Rb2CaH2Cl2 (I4/mmm)
functional: r2SCAN+rVV10
electron effective mass in the ab plane: 0.70 m₀